First-principles data

melt-quenched amorphous InGaZnO4 (quench rate 270 K/ps), In atom (bonded to 6 O; 2.87 Å from the defect) at interstitial H (charge -1; as a hydroxyl; nearest metals Zn at 2.5 Å, Ga at 2.8 Å, In at 2.9 Å, Zn at 3.0 Å and Ga at 3.1 Å) | HSE06 on r2SCAN geometries (remark: such values missed their lab check, which had only other elements; a learned potential made the glass; metals trap two of the electrons, and in HSE06 such forms are almost never as stable as charge +1; includes a lasting rearrangement of the glass) | QCC C_Q for In-115: 257 MHz
amorphous In-Zn-O with In:Zn = 1:2, In atom (bonded to 5 O at 2.05 to 2.17 Å), defect-free, melt-quenched sample 1 | r2SCAN with semicore states (remark: such values missed their lab check, which had only other elements; a learned potential made the glass) | QCC C_Q for In-115: 133 MHz
amorphous In-Zn-O with In:Zn = 1:1, In atom (bonded to 6 O at 2.10 to 2.49 Å), defect-free, melt-quenched sample 3 | r2SCAN with semicore states (remark: such values missed their lab check, which had only other elements; a learned potential made the glass) | QCC C_Q for In-115: -245 MHz
In-Ga-Zn oxide (amorphous, 2:2:1 metal atomic ratio), In atom (with a share of the trapped electrons; neighbours O at 2.22, 2.23 and 2.26 Å; nearest metal Ga at 2.85 Å; 4.18 Å from the defect) at interstitial H (charge -1; as a hydroxyl; nearest metals Ga at 2.5 Å, In at 2.7 Å, Ga at 3.2 Å, In at 3.2 Å and Ga at 3.5 Å) | HSE06 on r2SCAN geometries (remark: such values missed their lab check, which had only other elements; a learned potential made the glass; it may ionize in a larger cell; metals trap two of the electrons, and in HSE06 such forms are almost never as stable as charge +1; includes a lasting rearrangement of the glass) | QCC C_Q for In-115: -304 MHz | η_Q: 0.13
In-Ga-Zn oxide (amorphous, 4:2:3 metal atomic ratio), In atom (bonded to 5 O; 2.69 Å from the defect) at interstitial H (charge -1; as a hydroxyl; nearest metals Zn at 2.3 Å, Zn at 2.3 Å, Zn at 2.5 Å, In at 2.7 Å and In at 3.1 Å) | HSE06 on r2SCAN geometries (remark: such values missed their lab check, which had only other elements; a learned potential made the glass; it may ionize in a larger cell; metals trap two of the electrons, and in HSE06 such forms are almost never as stable as charge +1) | QCC C_Q for In-115: 210 MHz
amorphous In-Zn-O with In:Zn = 5:1, In atom (bonded to 6 O at 2.08 to 2.31 Å), defect-free, melt-quenched sample 1 | LAK on r2SCAN geometries (remark: such values missed their lab check, which had only other elements; a learned potential made the glass) | QCC C_Q for In-115: 206 MHz
amorphous In2O3, In atom (bonded to 5 O; to 6 O without the defect; 2.41 Å from the defect) at an O vacancy (charge +2; the missing O was bonded to 4 In; nearest metals In at 2.2 Å, In at 2.4 Å, In at 2.4 Å, In at 2.7 Å and In at 4.0 Å) | r²SCAN (remark: such values missed their lab check, which had only other elements; a learned potential made the glass; the sign means little, as η is near 1) | QCC C_Q for In-115: -197 MHz | η_Q: 0.91
amorphous In-Ga-Zn oxide (In:Ga:Zn = 10:1:1), In atom (bonded to 7 O; to 6 O without the defect; 2.40 Å from the defect) at interstitial H (charge -1; as a hydroxyl; nearest metals Ga at 2.4 Å, In at 2.4 Å, Zn at 2.6 Å, In at 2.8 Å and In at 3.1 Å) | r²SCAN (remark: such values missed their lab check, which had only other elements; a learned potential made the glass; metals trap two of the electrons, and in HSE06 such forms are almost never as stable as charge +1; includes a lasting rearrangement of the glass) | QCC C_Q for In-115: 95 MHz | η_Q: 0.78
In-Ga-Zn oxide (amorphous, 1:1:4 metal atomic ratio), In atom (bonded to 5 O; 3.78 Å from the defect) at an O vacancy (charge 0; the missing O was bonded to 1 In, 1 Ga and 1 Zn; nearest metals In at 1.9 Å, Zn at 2.0 Å, Ga at 2.0 Å, Zn at 3.2 Å and Zn at 3.3 Å) | HSE06 on r2SCAN geometries (remark: such values missed their lab check, which had only other elements; a learned potential made the glass; it may ionize in a larger cell) | QCC C_Q for In-115: 346 MHz
amorphous In-Zn oxide (In:Zn = 1:5), In atom (bonded to 5 O; 3.55 Å from the defect) at an O vacancy holding two H (charge 0; as two H on metals; the missing O was bonded to 3 In; nearest metals In at 2.0 Å, In at 2.3 Å, In at 2.8 Å, Zn at 3.5 Å and Zn at 3.6 Å) | HSE06 on r2SCAN geometries (remark: such values missed their lab check, which had only other elements; a learned potential made the glass) | QCC C_Q for In-115: 245 MHz
amorphous In-Zn oxide (In:Zn = 1:3), In atom (bonded to 4 O; 3.05 Å from the defect) at interstitial H (charge -1; as H on metal; nearest metals Zn at 1.7 Å, Zn at 1.7 Å, Zn at 2.6 Å, In at 3.0 Å and Zn at 3.1 Å) | HSE06 on r2SCAN geometries (remark: such values missed their lab check, which had only other elements; a learned potential made the glass; usually not the lowest form at this charge; includes a lasting rearrangement of the glass) | QCC C_Q for In-115: 136 MHz
In-Ga-Zn oxide (amorphous, 2:3:1 metal atomic ratio), In atom (with a share of the trapped electrons; neighbours O at 2.15, 2.17, 2.18, 2.22 and 2.31 Å; nearest metal Ga at 2.84 Å; 2.53 Å from the defect) at an O vacancy holding one H (charge -1; as H on metal; the missing O was bonded to 1 In and 2 Ga; nearest metals Ga at 1.6 Å, Ga at 2.2 Å, In at 2.5 Å, Ga at 2.7 Å and Ga at 3.5 Å) | r²SCAN (remark: such values missed their lab check, which had only other elements; a learned potential made the glass; it may ionize in a larger cell; metals trap two of the electrons, and in HSE06 such forms are almost never as stable as charge +1) | QCC C_Q for In-115: 178 MHz | η_Q: 0.74